First-principles data

compound; case; theory; remark; mean absolute ¹¹⁵In quadrupolar coupling constant C_Q over all sites [MHz]; average absolute nuclear quadrupole coupling constant (C_Q) of ¹¹⁵In for the 12 sites with 5-fold oxygen coordination [MHz]; average absolute nuclear quadrupole coupling constant (C_Q) of ¹¹⁵In for the 12 sites with 6-fold oxygen coordination [MHz]
InGaZnO4 in the amorphous state; 24 In atoms, defect-free, melt-quenched sample 3; DFT (r2SCAN); "such values missed their lab check, which had only other elements; a learned potential made the glass"; 202; 197; 207